At the DFT-LDA level, manganese zinc oxide (MnZn5O6) (P3m1, No. 156) (remark: doubtful: it includes the strain energy of another functional's geometry) shows an E_form of -1.62 eV per atom.
At the GGA-PBE level, La2PbSiO6 (I4/m) shows an E_form of -2.56 eV per atom.
According to PBE+U, strontium manganese vanadium oxide (Sr4MnVO8) (Cmmm, No. 65) has an E_form of -2.88 eV per atom.
According to r2SCAN+D3(BJ)-ATM, NbW3S6Se2 (P3m1, No. 156) (remark: doubtful: it includes the strain energy of another functional's geometry) has an E_form of -0.95 eV per atom.
According to GGA-PBEsol, CoCrGe2 (P21) (remark: doubtful: it includes the strain energy of another functional's geometry) has an E_form of -0.12 eV per atom.
According to r2SCAN+D3(BJ), indium gallium antimonide (InGaSb2) (Cm, No. 8) (Cm configuration, 54% heteroatomic pairs) (remark: doubtful: it includes the strain energy of another functional's geometry) has an E_form of -0.17 eV per atom.
At the SevenNet-0+D3(BJ) (machine-learned potential) level, lanthanum yttrium aluminum oxide (LaYAl2O6) (R32, No. 155) shows an E_form of -3.44 eV per atom.
According to GGA-PBE, Ru2PtAgAl2 (P4mm) has an E_form of -0.27 eV per atom.
At the PBE+D3(BJ) level, Nb4Se5Te3 (P3m1, No. 156) shows an E_form of -0.68 eV per atom.
As measured, AlSb (zincblende, F-43m) has a formation enthalpy of -50.4 kJ/mol (298.15 K). According to PBEsol+SOC, wurtzite AlSb (P6_3mc, No. 186) (remark: doubtful: it includes the strain energy of another functional's geometry) has an E_form of -0.10 eV per atom.
At the r²SCAN level, gold hafnium sulfide (Au4HfS4) (I-42m, No. 121) (remark: doubtful: it includes the strain energy of another functional's geometry) shows an E_form of -0.35 eV per atom.
According to GGA-PBE, Pt8Ge3Si5 (Pm, No. 6) (remark: doubtful: it includes the strain energy of another functional's geometry) has an E_form of -0.57 eV per atom.
At the SevenNet-0 (machine-learned potential) level, the Fe-Co-Pt-Mn compound Fe5CoPtMn (P4/mmm, No. 123) shows an E_form of -0.11 eV per atom.
At the GGA-PBE level, Pb3ZrTi2O9 (P4mm) (remark: doubtful: it includes the strain energy of another functional's geometry) shows an E_form of -2.34 eV per atom.
According to MACE-MPA-0 (machine-learned potential), BiSbTe3 (Cm, No. 8) (remark: doubtful: it includes the strain energy of another functional's geometry) has an E_form of -0.13 eV per atom.
According to RPBE, tantalum molybdenum carbide (Ta2MoC3) (P-3m1, No. 164) (remark: doubtful: it includes the strain energy of another functional's geometry) has an E_form of -0.40 eV per atom.
At the r²SCAN level, the Hg-Sn compound Hg5Sn (R32, No. 155) (remark: doubtful: it relaxed to a cell whose proportions differ from the given one's by over 8%) shows an E_form of 0.09 eV per atom.
At the PET-OMat-S (machine-learned potential) level, palladium germanide (Pd2Ge) (P6_3/mmc, No. 194) shows an E_form of -0.41 eV per atom.
According to r²SCAN, Ta4Ge3C (Pm) (remark: doubtful: it includes the strain energy of another functional's geometry) has an E_form of 0.19 eV per atom.
At the PW91 level, Mo6SbTe8 (R-3) (remark: doubtful: it includes the strain energy of another functional's geometry) shows an E_form of -0.16 eV per atom.
At the GGA-PBEsol level, CaHgSb (P-62m) shows an E_form of -0.61 eV per atom.
At the MACE-MPA-0 (machine-learned potential) level, niobium carbide (Nb4C3) (R3m, No. 160) shows an E_form of -0.53 eV per atom.
At the GGA-PBEsol level, indium scandium oxide (In3ScO6) (R-3, No. 148) (R-3 configuration, 12% heteroatomic pairs) shows an E_form of -2.15 eV per atom.
According to GGA-PBE, aluminum bismuth oxide (AlBiO4) (P3_221, No. 154) (remark: doubtful: it includes the strain energy of another functional's geometry) has an E_form of -1.41 eV per atom.
At the PET-OMat-S (machine-learned potential) level, Al8As7Sb (Pm, No. 6) shows an E_form of -0.42 eV per atom.
According to DFT-LDA, lithium mercury chloride (Li6HgCl8) (Fm-3m, No. 225) (remark: doubtful: it includes the strain energy of another functional's geometry) has an E_form of -1.74 eV per atom.
At the GGA-PBE level, B2 VRu (Pm-3m, No. 221) shows an E_form of -0.22 eV per atom.
According to PBE+U, sodium chromium vanadium oxide (Na2CrV3O8) (P1, No. 1) has an E_form of -2.26 eV per atom.
According to GGA-PBE, Nb4C3N (Pm-3m, No. 221) (remark: doubtful: it includes the strain energy of another functional's geometry) has an E_form of -0.71 eV per atom.
According to SevenNet-l3i5 (machine-learned potential), Na2Mg2GeSe (Pmm2, No. 25) (remark: doubtful: it relaxed to a cell whose proportions differ from the given one's by over 8%) has an E_form of -0.45 eV per atom.
According to SevenNet-0 (machine-learned potential), calcium lead tin oxide (CaPbSn2O6) (P4/mmm, No. 123) has an E_form of -1.76 eV per atom.
According to DFT-LDA, ScGe2SbS5 (P3m1, No. 156) (remark: doubtful: it includes the strain energy of another functional's geometry) has an E_form of -0.77 eV per atom.